First-principles data

Q: What does DFT-r2SCAN give for orthorhombic TiSi2 in Cmcm (C49 structure, axes a < c < b, shear on (001) along [100], all other stresses relaxed) (remark: not checked against measurements; approximate; only a few wavevectors were tested)?
A: The critical true stress σc (elastic instability occurs first) is 17.0 GPa and the critical engineering shear strain γc for the first lattice instability is 15.1 %.

Q: What does r2SCAN+rVV10 give for the reaction Si-H + HBr → Si-Br + H2 of one molecule with one Si-H bond in amorphous SiC:H with a hydrogen content of 42 at.% (simulation cell Si40C44H60) (for a 1.48 Å Si–H bond picked as representative, Si environment 1 H + 1 C + 2 Si, leaving H attached to 1 Si) (remark: the glass is a bond-switching model; the highest of 2 saddles; a higher saddle may lie on the way)?
A: The theoretical Eg (Γ point, TS) is 1.52 eV.